Calculations on hexagonal PrMgPt(11-20) surface (P-62m) (top layer 2 Mg, then 3 Pt) with r²SCAN yield a vacuum work function of 3.38 eV.

With r²SCAN, we obtain for the Ge_Zr–C_O pair in m-ZrO₂ a relative energy of the most stable configuration found at 3.88 Å separation (q = -2, closest pair set to zero) of 1.28 eV, a relative energy of the most stable configuration found at 4.05 Å separation (q = -2, closest pair set to zero) of 1.56 eV, a relative energy of the most stable configuration found at 4.27 Å separation (q = -2, closest pair set to zero) of 1.20 eV, a relative energy of the most stable configuration found at 4.4 Å separation (q = -2, closest pair set to zero) of 1.32 eV, a relative energy of the most stable configuration found at 4.47 Å separation (q = -2, closest pair set to zero) of 1.59 eV and a relative energy of the most stable configuration found at 4.52 Å separation (q = -2, closest pair set to zero) of 1.22 eV.

With r2SCAN with HSE06 band edges, we obtain for Nd on Cd's site in CdO (Fm-3m) (in the growth that favours it most) (remark: Its formation energy is below zero at every Fermi level, so either the crystal takes up this defect in bulk, or a competing phase that would limit it isn't listed) a midgap formation energy of -1.30 eV.

Calculations on the Te_As–Si_In pair in CuAu-type InGaAs₂ (an ordered alloy) with HSE yield an Eb (EF at the VBM, > 0 is attractive) of -0.44 eV, an Eb (EF at midgap, > 0 is attractive) of -0.44 eV, an Eb (EF at the CBM, > 0 is attractive) of -0.44 eV and an Eb (neutral pair from neutral constituents, > 0 is attractive) of -0.44 eV.

Calculations on migration of the Ni interstitial in cubic ZnTe (F-43m) (zinc-blende, net charge 0) with r²SCAN yield a 3D migration barrier of 0.40 eV.

With HSE, we obtain for the As_Si–Al_Si pair in α-quartz SiO₂ an Eb ((Al_Si-As_Si) (q = +1) formed from Al_Si (q = 0) + As_Si (q = +1), > 0 is attractive) of 0.45 eV, an Eb ((Al_Si-As_Si) (q = 0) formed from Al_Si (q = -1) + As_Si (q = +1), > 0 is attractive) of 1.33 eV and an Eb ((Al_Si-As_Si) (q = -2) formed from Al_Si (q = -1) + As_Si (q = -1), > 0 is attractive) of -0.92 eV.

Calculations on the (10-10) surface of Zr3Al3C5 (P63/mmc) (ending in 2 C (out of Zr2Al2C3) over Zr2Al2C (out of Zr2Al2C3) and Zr2Al2C4) with r²SCAN yield a tensile surface stress τ averaged over in-plane directions of 0.2 N/m.

Calculations on monoclinic Ca₃Al₂N₄(110) surface (C2/c) (top layer Ca, then N) with r²SCAN yield a calculated surface gap of 2.01 eV.

With r2SCAN+rVV10, we obtain for monoclinic SrLaBi₂S₆(011) surface (P2₁/c) (top layer S, then S and Bi) a surface relaxation Δz of the outer S atoms (relative to the slab center, outward positive) of -0.10 Å.

Calculations on a neutral As vacancy in SrNi2As2 (I4/mmm) (As-rich) with r²SCAN yield an unrelaxed defect formation energy of 2.59 eV and a total magnetic moment change ΔM of 0.0 μ_B.

With r2SCAN+rVV10 with HSE06 band edges, we obtain for the point defect Li_Ag in monoclinic AgAuCl₄ (C2/c) a luminescence band width at 300 K for capture of an electron by the defect with charge +1 of 0.35 eV.

Calculations on the point defect V_K in rhombohedral KNdS₂ (R-3m) with r2SCAN+rVV10 with HSE06 band edges (remark: further charges may be stable; 4f levels left out) yield a (+1/-1) thermodynamic transition level above the valence band edge of 0.41 eV and a (+1/-1) thermodynamic transition level below the conduction band edge of 2.71 eV.

Calculations on hexagonal Ba₅Al₅Si(10-11) surface (P-6m2) (top layer Ba (out of BaAl), then half a layer of Ba and Al₃Si) with r²SCAN yield a vacuum work function of 2.05 eV.

With r2SCAN with HSE06 band edges, we obtain for the point defect V_S in tetragonal MgZn₃S₄ (I-42m) a (+2/0) thermodynamic transition level above the valence band edge of 1.82 eV, a (+2/0) thermodynamic transition level below the conduction band edge of 1.80 eV, a (0/-1) thermodynamic transition level above the valence band edge of 3.22 eV, a (0/-1) thermodynamic transition level below the conduction band edge of 0.39 eV, a (-1/-2) thermodynamic transition level above the valence band edge of 3.52 eV and a (-1/-2) thermodynamic transition level below the conduction band edge of 0.09 eV.

Calculations on W on N's site in YWN3 (C2/c) (site 8f at 0.13 0.24 0.15) with r2SCAN with HSE06 band edges (remark: further charges may be stable) yield a number of unpaired electrons in the +2 charge state of 1, a number of unpaired electrons in the +1 charge state of 0.00, a number of unpaired electrons in the -1 charge state of 0.00, a number of unpaired electrons in the -2 charge state of 1 and a number of unpaired electrons in the -3 charge state of 0.00.

Calculations on the point defect V_Ti in cubic Ba₂TiSnO₆ (Fm-3m) with r2SCAN with HSE06 band edges yield a ZPL (e⁻ capture at q = 0) of 2.89 eV, a relaxation energy for electron capture in charge state 0 of 2.42 eV, a mean energy of the phonons coupled to electron capture by a center of charge 0 of 37 meV, a lower bound on the HR factor for electron capture at charge 0 of 64.9 and a classical electron capture barrier for charge state 0 of 0.02 eV.

Calculations on the point defect Hᵢ in α-PbO2-type TiO₂ with r2SCAN with HSE06 band edges (remark: further charges may be stable) yield a number of unpaired electrons in the +1 charge state of 0.00 and a number of unpaired electrons in the 0 charge state of 1.

With r²SCAN, we obtain for the (100) surface of NdHO (P4/nmm) (ending in HO over 2 Nd, from the bulk band edges) (remark: 4f levels left out) an ionization potential of 4.31 eV.

Calculations on tetragonal AgCuZnGeTe₄(110) surface (I-4) (top layer half a layer of Te, then ZnGe and, on the other side, top layer half a layer of Te, then AgCuTe₂) with r2SCAN+rVV10 yield a γ_avg of 0.55 J/m² and a mean direction-averaged surface stress (tensile positive) of 0.5 N/m.

With r²SCAN, we obtain for cubic UPt₄Au(100) surface (F-43m) (top layer half a layer of Au, then 2 Pt) a surface energy σ of 1.77 J/m².

Calculations on orthorhombic BaLaCuS₃(001) surface (Pnma) (top layer Ba, then S, from the bulk band edges) with r²SCAN yield an ionization potential of 3.50 eV.

With HSE, we obtain for the Hᵢ–Y_Ca pair in α-CaF₂ an Eb (neutral pair from neutral constituents, > 0 is attractive) of 3.90 eV.

Calculations on the point defect As_Si in K2NiF4-type Ca₂SiO₄ with HSE yield a (+1/-1) thermodynamic transition level above the valence band edge of 4.08 eV and a (+1/-1) thermodynamic transition level below the conduction band edge of 2.05 eV.

Calculations on scheelite-type ScVO₄(001) surface (I4₁/a) (top layer 2 O, then ScV) with r²SCAN yield a surface relaxation Δz of the outer O atoms (relative to the slab center, outward positive) of 0.01 Å.

Calculations on the (100) surface of BaLaCuO2(BO3) (P4bm) (ending in half a plane of O over O) with r²SCAN yield a surface relaxation Δz of the outer O atoms (relative to the slab center, outward positive) of -0.31 Å.

With HSE, we obtain for the point defect Fe_Li in hexagonal Li₂Ba₂SbAs (P-6m2) (site 1d at 1/3 2/3 0.5) a (+1/0) thermodynamic transition level above the valence band edge of 0.76 eV and a (+1/0) thermodynamic transition level below the conduction band edge of 0.58 eV.

With r²SCAN, we obtain for the Co–Ni exchange defect in monoclinic NiCo₂Se₄ (charge: 0) a swap energy ΔE_swap for two nearby atoms of 0.13 eV.

With HSE, we obtain for cubic Ba₂ZrTiO₆(110) surface (Fm-3m) (top layer 2 O, then Ba₂ZrTiO₂, from the bulk band edges) an ionization potential of 7.20 eV.

Calculations on the (001) surface of Bi6MgO8(SO4)2 (C2) (ending in half a plane of O over O, from the bulk band edges) with r²SCAN yield an ionization potential of 7.07 eV.

With r2SCAN with HSE06 band edges, we obtain for the point defect N_O in trigonal Sm₂O₂(CN₂) (P-3m1) (remark: 4f levels left out) a (+3/+2) thermodynamic transition level above the valence band edge of 0.61 eV, a (+3/+2) thermodynamic transition level below the conduction band edge of 4.44 eV, a (0/-1) thermodynamic transition level above the valence band edge of 1.54 eV and a (0/-1) thermodynamic transition level below the conduction band edge of 3.50 eV.

With r²SCAN, we obtain for monoclinic FeV₂S₄(100) surface (C2/m) (top layer half a layer of Fe, then S) a surface energy σ of 0.62 J/m².

With r2SCAN+rVV10 with HSE06 band edges, we obtain for the point defect Br_Se in monoclinic LaSe₂ (P2₁/c) (site 4e at 0.13 0.74 0.13, in the growth that favours it most) (remark: further charges may be stable) a midgap formation energy of 0.63 eV.